Within GGA-PBEsol, the band of the bend of CH bonded to two O (mixed with the O-C stretch of CH bonded to two O; the higher in wavenumber of 2 such; one mode per cell) at the reacting site after the step O-HfCl3* + HCOOH → O-HfCl2(O2CH)* + HCl (earlier: HfCl4 binds at O-H and loses Cl as HCl) on (101) surface of α-cristobalite SiO2 with 4.9 Q³ silanols/nm² (lateral cell size 1.6 nm²) (remark: not checked against measurements; another conformer than in r2SCAN+rVV10; the product may have lower forms; rough, from few k-points) is found to have an in-plane IR intensity per cell (x + y) of 45 km/mol.
The band of the Hf-O stretch of O bonded to C and Hf (mixed with the O-C stretch of CH3 bonded to O; 2 modes per cell) at the reacting site after the step Si-H* + Hf(OMe)4 → Si-Hf(OMe)3* + MeOH on H-terminated Si(100)-(2×1) (one H per dimer atom) (lateral cell size 1.2 nm²) was studied in GGA-PBEsol (remark: not checked against measurements; the product may have lower forms; rough, from few k-points), where its in-plane IR intensity per cell (x + y) equals 72 km/mol.